Calculated properties

When the etch step F2(g) → F (on a further Si and a further Si) + F (on its neighbour Si), with the surface's Si-Si parted (the first reaction of F2 near the Si-Si dimer bond of (*Ge)(*Si)(*SiF)SiF; Ge in place of one of the site's Si neighbours) on Si(100)-(2×1):F with one F on each dimer atom (cell area 1.18 nm²) is calculated with RPBE//r2SCAN+rVV10 (remark: not checked against measurements), the energy of adsorption before the reaction step (negative if bound) is 0.27 eV and the energy of the product relative to the separated reactants is -5.67 eV. We ran HSE06-D3(BJ)//r2SCAN+rVV10 on the etch step (*O)2SiF2 + HCl(g) → (*O)SiClF2 + *OH (HCl breaking the Si-O back bond; once the site has reacted with 1 HF) on amorphous SiO2 with 4.1 OH per nm² (at a site where one Si atom starts bonded to F at 1.57, F at 1.57, O at 1.61, O at 1.61 Å, 1.45 nm² cell) (remark: not checked against measurements; one patch of a glass that a learned potential made; one site of one small amorphous model; the surface is metastable, as it has a lower form) and found that its energy of adsorption before the reaction step (negative if bound) is -0.50 eV, its energy of the product relative to the separated reactants is -0.06 eV and its reaction energy from the separated reactants to the product, at the best site found is -0.15 eV. When the reaction GeCl2(g) + Cl* → GeCl3* (insertion in a surface bond) at a surface Ge atom next to Si on Cl/Si(001)-(2×1) surface (simulation cell of area 2.36 nm²) is calculated with RPBE//r2SCAN+rVV10 (remark: not checked against measurements), the energy change on reactant adsorption (adsorbed minus separated) is 0.15 eV and the E(product) − E(separated reactants) is 0.65 eV.